- N in place of O at the 180° domain wall on (010) in polar orthorhombic (Pca21) ZrO2, with the tetragonal pattern kept and the polar layers in register, charge -1, defect at (0.25, 0.75, 0.25) of the non-polar parent's cell, 3-fold O site, one defect per 54 Å² of wall: PBEsol on r²SCAN+rVV10 geometries (remark: not checked against measurements; the wall slides freely from some places; uncorrected for its images' field, which can attract the wall) E_bind (defect–wall, positive when attractive) 0.381 eV
- Ce in place of Hf at the 180° domain wall on (100) in polar orthorhombic (Pca21) HfO2, with the tetragonal pattern reversed and the polar layers in register, charge 0, defect at (0, 0, 0) of the non-polar parent's cell, one defect per 51 Å² of wall: r²SCAN+rVV10 (remark: not checked against measurements) E_bind (defect–wall, positive when attractive) 0.285 eV, absolute domain-to-domain energy difference of the defect 0.003 eV
- Mg in place of Hf at the 180° domain wall on (100) in polar orthorhombic (Pca21) HfO2, with the tetragonal pattern kept and the polar layers in register, charge -2, defect at (0, 0, 0) of the non-polar parent's cell, one defect per 51 Å² of wall: LDA on r²SCAN+rVV10 geometries (remark: not checked against measurements; the fixed cell favours places midway through a step; uncorrected for its images' field, which can attract the wall) E_bind (defect–wall, positive when attractive) 0.030 eV
- Fe in place of Ti paired with a vacancy of O at the 180° domain wall on (100) in tetragonal BaTiO3, with a and b clamped to SrTiO3, charge +1, defect at (0.5, 0.5, 0.5) and (0.5, 0, 0.5) of the non-polar parent's cell, one defect per 65 Å² of wall: r²SCAN+rVV10 (remark: not checked against measurements; uncorrected for its images' field, which can attract the wall) E_bind (defect–wall, positive when attractive) 0.007 eV, absolute domain-to-domain energy difference of the defect 0.000 eV